mBJ gives Ag2CdSiS2Se2 (space group C2, No. 5) (biaxially strained by +1.6% in the (001) plane) a harmonic average of the effective mass of holes over crystal directions of 1.329 mₑ. In experiments on Cu2O (Pn-3m), the hole mass is 0.58 m_e (cyclotron resonance). PBEsol+D3 gives cuprite (Cu2O) a harmonic average of the effective mass of holes over crystal directions of 0.811 mₑ. EV93 predicts that CaSiBr6 (space group R-3, No. 148) (remark: doubtful) has a harmonic average of the effective mass of holes over crystal directions of 4.052 mₑ. optB88-vdW predicts that PbFBr (space group C2/m, No. 12) has a harmonic average of the effective mass of holes over crystal directions of 1.843 mₑ. MS2 gives Ba2TlPCl2 (space group P-6m2, No. 187) (remark: doubtful) a harmonic average of the effective mass of holes over crystal directions of 5.731 mₑ. r2SCAN predicts that the aluminum zirconium hafnium oxide Al4ZrHfO10 (space group Amm2, No. 38) has a harmonic average of the effective mass of holes over crystal directions of 1.138 mₑ. r2SCAN gives Ga2AlB2P5 (space group R3m, No. 160) (-1% uniaxial strain parallel to [0001]) a harmonic average of the effective mass of holes over crystal directions of 0.312 mₑ, a total energy per atom referenced to zero strain of 1.324 meV/atom and a stress along the uniaxial loading direction (positive for tension) of -2.486 GPa. PBEsol gives the silver zinc fluoride Ag2ZnF4 (space group Aem2, No. 39) (remark: doubtful) a harmonic average of the effective mass of holes over crystal directions of 8.572 mₑ. LDA predicts that stibnite Sb2S3 (space group Pnma) has a harmonic average of the effective mass of holes over crystal directions of 0.975 mₑ. PBEsol predicts that AgBi2S3F (space group P21/m) (remark: doubtful) has a harmonic average of the effective mass of holes over crystal directions of 0.491 mₑ. PBEsol gives ZnPtF6 (space group R-3) a harmonic average of the effective mass of holes over crystal directions of 3.243 mₑ, a Hill shear modulus of 24.65 GPa, an isotropic Young's modulus in the Voigt–Reuss–Hill (VRH) scheme of 60.38 GPa, a polycrystalline Poisson's ratio ν (Hill average) of 0.225, a vL (polycrystal) of 3.339 km s⁻¹ and a transverse sound velocity vt of the polycrystalline aggregate of 1.989 km s⁻¹. r²SCAN+D3(BJ) predicts that C8H20Cl4Se2Sn (space group P21/c) (at 2 GPa) has a harmonic average of the effective mass of holes over crystal directions of 2.478 mₑ. rev-vdW-DF2 predicts that the lead mercury sulfide PbHgS2 (space group P21/m, No. 11) has a harmonic average of the effective mass of holes over crystal directions of 0.634 mₑ. PBEsol gives the magnesium bismuth oxide MgBi2O4 (space group C2/m, No. 12) (external pressure of 1.5 GPa) a harmonic average of the effective mass of holes over crystal directions of 0.867 mₑ. r2SCAN predicts that 2H-ScCuO2 (-0.75% uniaxial strain parallel to [0001]) (remark: doubtful) has a harmonic average of the effective mass of holes over crystal directions of 5.277 mₑ. rev-vdW-DF2 gives the strontium bismuth oxide SrBi2O4 (space group C2/m, No. 12) (biaxially strained by -2% in the (100) plane) (remark: doubtful) a harmonic average of the effective mass of holes over crystal directions of 1.660 mₑ. r2SCAN gives SrNiTeO6 (space group P312, No. 149) a harmonic average of the effective mass of holes over crystal directions of 3.265 mₑ, a Hill shear modulus of 54.64 GPa, an isotropic Young's modulus in the Voigt–Reuss–Hill (VRH) scheme of 141.0 GPa, an elastic constant C11 of 239.6 GPa and an elastic constant C12 of 98.76 GPa. r²SCAN+rVV10 predicts that the lead tin sulfide PbSnS2 (space group Amm2, No. 38) ((001) in-plane biaxial strain of +1%, no out-of-plane cell relaxation) has a harmonic average of the effective mass of holes over crystal directions of 0.226 mₑ, a total energy per atom referenced to zero strain of 2.064 meV/atom and an avg. in-plane stress (+ = tension) of 1.302 GPa. rev-vdW-DF2 predicts that C2N2Te2 (space group P212121) (at 1 GPa) (remark: doubtful) has a harmonic average of the effective mass of holes over crystal directions of 2.303 mₑ. MVS predicts that coesite (SiO2) (space group C2/c, No. 15) (biaxially strained by +2% in the (100) plane) has a harmonic average of the effective mass of holes over crystal directions of 3.137 mₑ and a median optical transition energy E_med of 14.86 eV. PBEsol predicts that the rubidium gallium phosphide RbGaP (space group C2/m, No. 12) has a harmonic average of the effective mass of holes over crystal directions of 0.407 mₑ, a Hill shear modulus of 20.40 GPa, an isotropic Young's modulus in the Voigt–Reuss–Hill (VRH) scheme of 49.80 GPa, a polycrystalline Poisson's ratio ν (Hill average) of 0.221 and a vL (polycrystal) of 3.701 km s⁻¹. rev-vdW-DF2 predicts that YSCl (space group Pmmn, No. 59) (remark: doubtful: the result may have an error that comes from the set-up or the analysis) has a harmonic average of the effective mass of holes over crystal directions of 0.647 mₑ. LDA predicts that Ga2Si2O7 (space group C2/m, No. 12) has a harmonic average of the effective mass of holes over crystal directions of 1.529 mₑ. HSE06 predicts that the gold tantalum bromide AuTaBr6 (space group R-3, No. 148) (external pressure of 8 GPa) (remark: doubtful) has a harmonic average of the effective mass of holes over crystal directions of 0.500 mₑ. SCAN predicts that the titanium tin zirconium sulfide Ti2SnZrS8 (space group P3m1, No. 156) has a harmonic average of the effective mass of holes over crystal directions of 0.977 mₑ. PBEsol predicts that La2Si2O7 (space group C2/m, No. 12) (remark: doubtful) has a harmonic average of the effective mass of holes over crystal directions of 1.270 mₑ. r2SCAN gives In2GaBNP3 (space group P1, No. 1) a harmonic average of the effective mass of holes over crystal directions of 0.182 mₑ. LDA predicts that the sodium mercury telluride NaHgTe (space group C2/m, No. 12) has a harmonic average of the effective mass of holes over crystal directions of 0.369 mₑ. PBEsol predicts that the tungsten indium oxide WInO4 (space group P-3m1, No. 164) (remark: doubtful) has a harmonic average of the effective mass of holes over crystal directions of 2.555 mₑ. HISS gives C18H14O2S2 (space group P-1, No. 2) (external pressure of 4 GPa) (remark: doubtful) a harmonic average of the effective mass of holes over crystal directions of 1.233 mₑ. HSE06 predicts that the barium calcium hafnium oxide Ba3CaHf2O8 (space group P-3m1, No. 164) (remark: doubtful) has a harmonic average of the effective mass of holes over crystal directions of 2.064 mₑ. r2SCAN predicts that KIrO2 (space group P-3m1) has a harmonic average of the effective mass of holes over crystal directions of 1.980 mₑ, a Hill shear modulus of 53.87 GPa, an isotropic Young's modulus in the Voigt–Reuss–Hill (VRH) scheme of 141.1 GPa, an elastic constant C11 of 252.4 GPa and an elastic constant C12 of 98.00 GPa.